Crystal	System	Functional	Remark	Stable charge across the gap of GaN [e]
H interstitial defect near the SiO$_2$–GaN(1-100) interface	on the a-SiO$_2$ side, 4.6 Å from interface 1, bonds: 1 O at charge +1, 1 Si at charge -1	HISS	one site in one model; shallow levels aren't counted; its depth differs with its charge	1
Zn on Ga's site with added H near the interface of Al2O3 on GaN(0001)	3.4 Å deep in GaN, interface 1, Ga-face (0001) GaN/Al$_2$O$_3$	HSE	one site in one model; shallow levels aren't counted	0.00
an N dangling bond (backed by two Si and one Ga) with added F near the interface of Si3N4 on the polar faces of GaN	1.4 Å into the amorphous Si3N4 from interface 1, the Ga face, (0001), of GaN against Si3N4	r²SCAN	one site in one model; shallow levels aren't counted; a lower structure may be missing	0.00
Si replacing Ga near the interface between pseudomorphic Al$_{0.25}$Ga$_{0.75}$N and the GaN(0001) substrate	4.2 Å into the Al0.25Ga0.75N from interface 1, the Ga face, (0001), of GaN against Al0.25Ga0.75N	r²SCAN	one site in one model; shallow levels aren't counted	1